When the reaction AsH3(g) + H* → AsH2* + H2(g) (exchange with a surface group; the two bonds swap partners) at a surface Ge atom on H/Ge(110) (1.36 nm² slab cell) is calculated with r2SCAN+rVV10 (remark: not checked against measurements), the adsorption energy before reaction (negative if bound) is -0.15 eV, the reaction energy (from the separated reactants to the separated products) is -0.49 eV, the reaction energy (from the separated reactants to the adsorbed products, before desorption) is -0.52 eV and the desorption energy of the gaseous product is 0.04 eV.
When the reaction SnH4(g) + H* → SnH3* + H2(g) (exchange with a surface group; the molecule's Sn atom gives one of its own H atoms to the leaving group, and takes the surface's) at a surface Si atom on H/Si(110) (1.25 nm² slab cell) is calculated with ωB97M-V//r2SCAN+rVV10 with a CCSD(T) cluster correction (remark: not checked against measurements), the adsorption energy before reaction (negative if bound) is -0.22 eV, the reaction energy (from the separated reactants to the separated products) is -0.45 eV, the reaction energy (from the separated reactants to the adsorbed products, before desorption) is -0.50 eV and the desorption energy of the gaseous product is 0.05 eV.